Simulation summary

crystal, space group, system, method, volume [Å³/atom]
rhombohedral Hg3Cd2Te5, "R3m, #160", -, optB88-vdW, 37.0
rhombohedral TiHf2Se6, "R-3, #148", -, HSE06+D3(BJ), 22.6
SrFeCoSi2, I-4m2, +2.25% biaxial strain in the (001) plane, HSE06, 17.2
ZrSe2, R-3m, -, optB88-vdW, 26.5
rhombohedral Al2NP, "R3m, #160", -2.4% isotropic strain within the (0001) plane, LDA, 14.1
tetragonal ZnNi2V, "P4/mmm, #123", -, LDA, 11.0
hexagonal Al6Hf2Y, "P6/mmm, #191", -, HSE06, 18.5
hexagonal AlRuZr4C2, "P-6m2, #187", -, PET-OMat-S (machine-learned potential), 16.6
trigonal Al5InP3Sb3, "P3m1, #156", -, LDA, 24.7
trigonal Zr3TeSe5, "P31m, #157", -, rVV10, 27.2
tetragonal BaZn2SiSn, "I4mm, #107", -, r2SCAN+SOC, 23.1
MgPtCuPb, F-43m, -, PBEsol+SOC, 17.3
rhombohedral Pd4Mo, "R-3m, #166", +0.75% isotropic strain within the (0001) plane, SevenNet-0 (machine-learned potential), 15.6
orthorhombic MoNb3CN2, "Immm, #71", -, HSE03, 11.6
MgPtSi, F-43m, -, PBEsol, 17.3
orthorhombic HfMg2O4, "Imma, #74", -, PET-OMAD-S (machine-learned potential), 11.7